DFT results

formula; symmetry; case; functional; remark; result
ordered In0.25Ga0.5Al0.25Sb; I-4; -; DFT (r2SCAN); -; "lattice parameter along the a axis 6.255 Å; length of lattice vector c 12.47 Å; density ρ 5.228 g cm⁻³; average nearest-neighbor distance 2.681 Å"
Sr3SnSe4; Pm-3m; -; DFT (r2SCAN); -; ΔEf -1.87 eV per atom
VCu3; Pm-3m; -; hybrid DFT (HSE06); -; "density of states N(E) averaged over approximately EF ± 0.2 eV 0.266 states/eV per atom; near-EF spin polarization -24.37 %; Hill shear modulus 45.48 GPa; polycrystalline Young's modulus (Hill) 120.3 GPa; C11 152.1 GPa; C12 93.49 GPa"
lithium indium telluride; P-3m1; +1.5% uniaxial strain along [11-20]; DFT (LDA); without LO-TO splitting; highest-frequency Γ mode without LO–TO splitting 258 cm-1
LaHgHfAs3; P21/m; -; TM; doubtful: it includes the strain energy of another functional's geometry; ΔEf -0.84 eV per atom
K2SrOsO6; Fm-3m; -; AM05; -; calculated smallest valence-to-conduction band gap at the same k-point 1.046 eV
HfTiN2S; I4mm; +1% biaxial strain in the (001) plane, other dimensions held; LC-ωPBE+SOC; -; min. optical phonon freq. at Γ (imag. as negative) 63.07 cm-1
Hf2MnRh; P4/mmm; -0.8% uniaxial strain along [110]; SevenNet-l3i5 (machine-learned potential); -; "total energy per atom referenced to zero strain 0.175 meV/atom; uniaxial stress (tension positive) -0.406 GPa"
Nb3Rh; Pm-3n; +2% biaxial strain in the (111) plane; MACE-MPA-0 (machine-learned potential); -; min. optical phonon freq. at Γ (imag. as negative) 97.60 cm-1
SrScS2Cl; C2/m; -; SCAN+rVV10; doubtful: it includes the strain energy of another functional's geometry; ΔEf -2.31 eV per atom
MgV2Te4; C2/m; -; DFT (PBEsol); without LO-TO splitting; highest-frequency Γ mode without LO–TO splitting 262 cm-1
Ta2Ti2C3; R3m; -; r2SCAN+rVV10; -; cell volume per atom 11.9 Å3/atom